DFT results

| compound | case | functional | remark | enthalpy at 298 K relative to the separated reactants [kJ/mol] |
|---|---|---|---|---|
| reactant complex of the gas-phase abstraction MoH2(EtCp)2 + CH3 → MoH(EtCp)2 + CH4 | doublet spin state | ωB97M-V//ωB97X-D3(BJ) | not checked against measurements | -1.5 |
| pre-reactive complex for the protonolysis reaction Zr(OH)2Cl2 + H2O → Zr(OH)3Cl + HCl in the gas phase | S = 0 | r2SCAN-D4//ωB97X-D3(BJ) | not checked against measurements | -61.6 |
| the reactant complex of the gas-phase oxidative addition Ru(Me-amd)2(CO) + HI → RuH(Me-amd)2I(CO) | singlet; Me-amd: N,N'-dimethylacetamidinate | r2SCAN-D4//ωB97X-D3(BJ) | not checked against measurements | -49.4 |
| the reactant complex of the gas-phase ligand exchange MoO2I2 + Al(N(CH3)2)3 → MoO2(N(CH3)2)I + Al(N(CH3)2)2I | singlet | ωB97M-V//ωB97X-D3(BJ) | not checked against measurements | -119.5 |
| reactant complex of the gas-phase reaction HfCp2Cl2 + cyclo[OSiH2OSiH2] → Hf(OSiH2OSiH2(cyclo[CHCHCHCHCH]))CpCl2 | singlet; second reactant: a molecular model of a siloxane ring of two Si; surface modeled: silica | PW6B95-D3(BJ)//ωB97X-D3(BJ) | not checked against measurements | -58.3 |
| reactant complex (RC) for the ligand-exchange reaction RhCl3 + SiH2Cl2 → RhHCl2 + SiHCl3 in the gas phase | S = 0 | PBE0-D3(BJ)//ωB97X-D3(BJ) | not checked against measurements; a ground state's spin is unsure | -72.8 |
| the product complex of the gas-phase protolysis Hf(N(CH3)2)3Cp + HCOOH → Hf(N(CH3)2)3(HCOO) + CpH | singlet | r2SCAN-D4//ωB97X-D3(BJ) | not checked against measurements | -61.4 |
| pre-reactive complex for the protonolysis reaction In(CH3)2(OH) + H2O → In(CH3)(OH)2 + CH4 in the gas phase | S = 0 | PW6B95-D3(BJ)//ωB97X-D3(BJ) | not checked against measurements | -55.0 |
| reactant complex of the gas-phase reaction Hf(CH3O)(MeCp)2(CH3) + cyclo[OSiH2OSiH2OSiH2] → Hf(OSiH2OSiH2OSiH2OCH3)(MeCp)2(CH3) | singlet; second reactant: a molecular model of a siloxane ring of three Si; surface modeled: silica | PBE0-D3(BJ)//ωB97X-D3(BJ) | not checked against measurements | -21.8 |
| reactant complex (RC) for the ligand-exchange reaction Ta(CH3)2I3 + Al(CH3)3 → Ta(CH3)3I2 + Al(CH3)2I in the gas phase | S = 0 | ωB97M-V//ωB97X-D3(BJ) | not checked against measurements | -30.8 |
| reactant complex of the gas-phase ligand exchange Ni(acac)2 + Si2H6 → NiH(acac) + CH3C(O)CHC(CH3)OSiH2SiH3 | triplet; acac: acetylacetonate | r2SCAN-D4//ωB97X-D3(BJ) | not checked against measurements; a ground state's spin is unsure | -25.6 |
| intermediate in the gas-phase ligand-exchange reaction MoO2I2 + BCl3 → MoO2ClI + BCl2I | singlet, with both the reactant and the product bonds | PW6B95-D3(BJ)//ωB97X-D3(BJ) | not checked against measurements | 43.0 |